Calculated properties

We ran DFT-r2SCAN on AsGaIn4P4 in R3m and found that its electron effective mass is 0.07 mₑ.
When NbPt3 in Pm-3m is calculated with DFT (LDA), the DOS near E_F (about ±0.2 eV) is 1.369 states/eV per atom and the avg. Fermi velocity v_F is 2.503 10⁵ m/s.
We ran v2-sregTM on C2Hf4InMg in P-6m2 and found that its DOS near E_F (about ±0.2 eV) is 0.491 states/eV per atom.
We ran SOGGA11 on Ba3V2O7 in I4/mmm and found that its DOS near E_F (about ±0.4 eV) is 0.383 states/eV per atom, its spin polarisation of the electronic states near the Fermi level is 9.60 % and its largest local magnetic moment (spin contribution) is 0.188 μ_B.
We ran DFT-PBEsol on BaCu2EuF2Se2 in P4mm (under biaxial strain of -2% in the (001) plane) (remark: doubtful: the gap is so narrow that the bands may be crossed or inverted) and found that its computed VBM–CBM gap is 0.03 eV.
When AlCuGa2O5 in P3m1 is calculated with BEEF-vdW (remark: doubtful: it relaxed to a cell whose proportions differ from the given one's by over 8%), the DOS near E_F (about ±0.2 eV) is 0.444 states/eV per atom.
When W4Mo3 in R-3m is calculated with EAM (force field), the cell volume per atom is 15.9 Å3/atom.
We ran GFN1-xTB (tight binding) on NbSSe in P-3m1 (ordered P-3m1 structure with 38% unlike-atom pairs) and found that its cell volume per atom is 16.1 Å3/atom.